We ran B1WC on carbon diselenide (Pnma, #62) and found that its calculated E_g^dir is 3.541 eV. When As1 In1 Na1 (C2/m, #12) (-1% biaxial strain in the (001) plane) is calculated with PBEsol, the calculated band-gap energy is 0.00 eV. When Ba1 Cd1 Ga2 Zn1 (Imm2, #44) is calculated with HSE06, the θ_D from elastic constants is 254.4 K. We ran vdW-DF3-opt2 on Al5 Co2 Ni1 (I4mm, #107) and found that its DOS near E_F (about ±0.2 eV) is 0.562 states/eV per atom. When Au1 Bi8 Pt3 (R-3, #148) (on the lattice of Pt3AuSb8) is calculated with r2SCAN, the DOS near E_F (about ±0.4 eV) is 0.300 states/eV per atom. When As1 C2 Cd1 Hf4 (P-6m2, #187) is calculated with LDA, the DOS near E_F (about ±0.2 eV) is 0.530 states/eV per atom. We ran r2SCAN on B8 beryllium telluride (at 5 GPa) and found that its volume change is -6.178 %. We ran LAK on Co1 Mg2 Sc2 (I4/mmm, #139) (at 8 GPa) and found that its calculated band-gap energy is 0.00 eV. We ran r2SCAN on Bi1 Fe1 O6 Tl2 (R3, #146) (remark: not the ground state) and found that its hole eff. mass (directional harmonic avg.) is 1.289 m₀, its G_VRH is 42.20 GPa, its Hill Young's modulus E_H is 115.1 GPa, its c11 is 242.6 GPa, its c12 is 145.4 GPa and its c13 is 105.4 GPa. When La1 Mn1 P2 V1 (I-4m2, #119) (on the lattice of SrVMnP2) is calculated with rVV10 (remark: doubtful), the DOS near E_F (about ±0.2 eV) is 0.754 states/eV per atom, the spin polarisation in the vicinity of the Fermi level is 21.07 %, the highest spin moment of any atom is 2.284 Bohr magnetons, the E_MCA (positive: easy axis, negative: easy plane) is 0.056 meV atom⁻¹, the K_MCA (> 0 for an easy axis) is 0.489 MJ/m³ and the orbital moment m_orb of the most strongly magnetic element is 0.030 Bohr magnetons. We ran PBEsol on Ni1 Pt7 (Fm-3m, #225) (-3% uniaxial strain along [111], other dimensions held) and found that its calculated band-gap energy is 0.00 eV. When As2 Cs1 Na5 (Immm, #71) is calculated with HSE06, the calculated band-gap energy is 0.49 eV. We ran WC on Pt4 Ti1 Zr3 (Pmmm, #47) and found that its calculated band-gap energy is 0.00 eV. When CrPtNi6 (P4/mmm) is calculated with PBEsol, the enthalpy of formation is -0.03 eV/atom. We ran optB88-vdW on orthorhombic GeS (Pnma) (+3.6% shear strain between [100] and [010]) (remark: doubtful: the differences between the cells may be largely numerical noise or rounding) and found that its electron effective mass is 0.29 m₀. We ran PBEsol on silver aluminium telluride (Amm2, #38) (remark: doubtful: it relaxed to a cell whose proportions differ from the given one's by over 8%) and found that its DOS near E_F (about ±0.4 eV) is 0.187 states/eV per atom and its ΔE relative to the I-42d configuration is 97.08 meV atom⁻¹.